Calculations on orthorhombic KIBr2Cl2 (space group Ima2) with r²SCAN+rVV10 yield a density of 3.31 g/cm³, an energy above competing phases of 7 meV/atom and a cohesive energy of 2.21 eV/atom.
With r²SCAN, we obtain for orthorhombic Th3Si4 (space group Immm) a density of 8.47 g/cm³, a cohesive energy of 5.90 eV/atom and a states at Fermi level of 0.59 per eV per atom.
With r²SCAN, we obtain for triclinic Li3Sc(BO3)2 (space group P1) a density of 2.72 g/cm³ and a cohesive energy of 5.96 eV/atom.
Calculations on cubic Li2CuAs (space group F-43m) with r²SCAN yield a density of 4.84 g/cm³, an energy above competing phases of 48 meV/atom and a cohesive energy of 3.02 eV/atom.
With r²SCAN+rVV10, we obtain for monoclinic Y3RhSi3 (space group C2/m) a density of 5.36 g/cm³, an energy above competing phases of -1 meV/atom, a cohesive energy of 5.77 eV/atom and a states at Fermi level of 0.52 per eV per atom.
Calculations on tetragonal BaZn2Bi2 (space group I4/mmm) with r²SCAN yield a density of 7.73 g/cm³, an energy above competing phases of 50 meV/atom, a cohesive energy of 2.35 eV/atom and a states at Fermi level of 0.081 per eV per atom.
Experimentally, MoN (hexagonal) has a density of 9.18 g/cm³ (theoretical (full) density). Calculations on delta1-MoN with r²SCAN yield a density of 9.06 g/cm³, an energy above competing phases of 140 meV/atom, a cohesive energy of 5.62 eV/atom and a states at Fermi level of 0.53 per eV per atom.
Calculations on hexagonal Lu3In (space group P63/mmc) with r²SCAN yield a density of 10.05 g/cm³, an energy above competing phases of 9 meV/atom, a cohesive energy of 4.15 eV/atom and a states at Fermi level of 0.78 per eV per atom.
With r²SCAN, we obtain for hexagonal Hf2PTe (space group P63/mmc) a density of 10.25 g/cm³, an energy above competing phases of 18 meV/atom, a cohesive energy of 5.74 eV/atom and a states at Fermi level of 0.34 per eV per atom.
With r²SCAN+rVV10, we obtain for trigonal RhIrTe2 (space group P-3m1) a density of 11.45 g/cm³, an energy above competing phases of 205 meV/atom, a cohesive energy of 4.72 eV/atom and a states at Fermi level of 0.53 per eV per atom.
Calculations on GeSiO4 (space group I-4) with PBEsol yield a density of 2.96 g/cm³.
Calculations on rhombohedral TiTa6W (space group R3m) with r²SCAN+rVV10 yield a density of 15.71 g/cm³, a cohesive energy of 7.91 eV/atom and a states at Fermi level of 1.158 per eV per atom.